DFT results

[r2SCAN+rVV10] α-cristobalite SiO₂(101) surface with 4.9 single silanol groups per nm², band of the Si-O stretch of OH bonded to Hf and Si (one mode per cell) at the reacting site before the step O-Hf(OMe)3* → O-HfH(OMe)2* + H2C=O (earlier: Hf(OMe)4 monomer binds at O-H and loses OMe as MeOH), cell area 1.6 nm²: mean length of the stretching bonds = 1.665 Å, Cartesian force constant between the bond's two atoms (along the bond) = 20.3 eV/Å²